Simulation summary

formula & symmetry & case & functional & remark & result \\
\hline
Pt$_{4}$Pd$_{3}$Ir & I4/mmm, #139 & - & DFT-r2SCAN & - & field gradient Vzz (Ir) -1.48 ×10²¹ V/m²; field gradient's asymmetry (Ir) 0.00; quadrupole coupling size (Ir) 29.1 MHz; highest NQR line (Ir) 14.6 MHz; field gradient Vzz (Pt) 1.81 ×10²¹ V/m²; field gradient's asymmetry (Pt) 0.72 \\
strontium titanate & P4mm, #99 & Ti self-interstitial, at the chemical potential limit most favorable to the defect & r2SCAN with HSE06 band edges & further charges may be stable; By its imaginary polar vibration the perfect crystal would distort at 0 K, and these numbers are for the undistorted form & formation energy with Fermi level in mid gap -1.71 eV \\
AlGaSb$_{2}$ & P-4m2, #115 & antisite Sb on the Ga sublattice & DD-RSH-CAM & further charges may be stable & transition level above valence band (+2/+1) 0.37 eV; transition level below conduction band (+2/+1) 0.79 eV; transition level above valence band (+1/0) 0.67 eV; transition level below conduction band (+1/0) 0.49 eV \\
AuPdScY & Amm2, #38 & 197Au Mössbauer resonance & DFT-r2SCAN & - & quadrupole splitting (Au) 2.29 mm/s; field gradient Vzz (Au) 20.8 ×10²¹ V/m²; field gradient's asymmetry (Au) 0.48 \\
Au$_{5}$Pd$_{5}$Ni$_{2}$ & C2/m, #12 & - & r2SCAN + spin-orbit coupling & - & orbital moments (spins along [403], Ni) 0.075 μB \\
rhombohedral TlBiS$_{2}$(0001)/t-HfO$_{2}$(101) heterojunction & - & - & r2SCAN+rVV10 with HSE06 band edges & this method missed its lab check & conduction offset (film less substrate) -2.46 eV \\
FeCrV$_{2}$ & Fm-3m, #225 & - & DFT-r2SCAN & - & spin wave stiffness 10000 meV Å²; exchange stiffness 45 pJ/m \\
FePbBrCl$_{4}$ & P-1, #2 & - & r2SCAN+U+rVV10 & - & electron density of states mass 17 m_e; effective density of conduction states at 300 K 1.8e+21 per cm³ \\
Ir$_{6}$NiFe & P4/mmm, #123 & - & r2SCAN + spin-orbit coupling & - & magnetic anisotropy constant 1.69 MJ/m³; magnetic anisotropy energy 0.58 meV per magnetic atom; magnetic anisotropy field 18 T; magnetic hardness parameter 6.16; bound on the energy product 11 kJ/m³ \\
tetragonal Mo$_{5}$Si$_{3}$(100) on SiO$_{2}$(001) (I-42d) & - & - & r2SCAN+rVV10 & this method failed a lab check: work of separation & work of separation 1.13 J/m² \\
TiV2Pt9 & P4/mmm & - & r2SCAN + spin-orbit coupling & - & orbital moments (spins along c, Ti) -0.017 μB; orbital moments (spins along a, Ti) -0.017 μB \\
AgCu$_{2}$PtSc$_{4}$ & R-3m, #166 & - & DFT-r2SCAN & - & field gradient Vzz (Pt) 4.14 ×10²¹ V/m²; field gradient's asymmetry (Pt) 0.00 \\
AlCo$_{2}$Hf$_{2}$ & Immm, #71 & - & r2SCAN + spin-orbit coupling & - & orbital moments (spins along c, Co) 0.025 μB \\
MgV0.25Al1.75O4 & Fd-3m & random alloy & DFT-HSE06 & - & theoretical band gap 3.31 eV \\
calcium magnesium oxide & Pmmn, #59 & - & DFT-r2SCAN & - & hole polaron mass 6.2 m_e \\
Al$_{4}$PtCo$_{3}$ & P4/mmm, #123 & - & DFT-r2SCAN & - & field gradient Vzz (Pt) 2.57 ×10²¹ V/m²; field gradient's asymmetry (Pt) 0.59 \\
Cd6FeO8 & I4/mmm & - & r2SCAN + spin-orbit coupling & - & magnetic anisotropy constant 0.76 MJ/m³; magnetic anisotropy energy 0.95 meV per magnetic atom; magnetic anisotropy field 8.2 T; magnetic hardness parameter 4.19; bound on the energy product 11 kJ/m³ \\
GaIrMn$_{2}$ & P4/mmm, #123 & - & DFT-r2SCAN & - & quadrupole coupling size (Ir) 476 MHz; highest NQR line (Ir) 238 MHz \\
Ir$_{2}$U & Fd-3m, #227 & 193Ir Mössbauer resonance & DFT-r2SCAN & - & quadrupole splitting (Ir) -3.37 mm/s; field gradient Vzz (Ir) -21.9 ×10²¹ V/m²; field gradient's asymmetry (Ir) 0.00 \\
Tl$_{2}$SrSe$_{2}$O$_{8}$ & R-3m, #166 & hole carriers & HSE06 + spin-orbit coupling & - & Seebeck coefficient at 900 K (doping 1e+18 per cm³) 864 μV/K; Seebeck coefficient at 900 K (doping 1e+19 per cm³) 666 μV/K; Seebeck coefficient at 900 K (doping 1e+20 per cm³) 468 μV/K; Seebeck coefficient at 900 K (doping 1e+21 per cm³) 268 μV/K \\
Al$_{3}$Cu$_{13}$ & Amm2, #38 & - & DFT-r2SCAN & - & lowest plasmon 12.34 eV \\
BaSn$_{2}$O$_{4}$H$_{2}$ & P2$_{1}$/m, #11 & C at the O position, Wyckoff 2e, x = 0.79, y = 0.25, z = 0.71 & r2SCAN+rVV10 with HSE06 band edges & - & transition level below conduction band (0/-2) 0.23 eV \\
WCu$_{2}$O$_{4}$ & P-1, #2 & Gd at the Cu position, most favourable growth environment for this defect, position 2i, (x, y, z) = (0.22, 0.7, 0.4) & r2SCAN with HSE06 band edges & further charges may be stable & formation energy with Fermi level at valence band top (charge +2) 0.65 eV; formation energy with Fermi level at valence band top (charge +1) 2.05 eV \\
VCaOS$_{2}$ & C2/m, #12 & - & DFT-r2SCAN & - & field gradient's asymmetry (Ca) 0.48; field gradient's asymmetry (O) 0.20 \\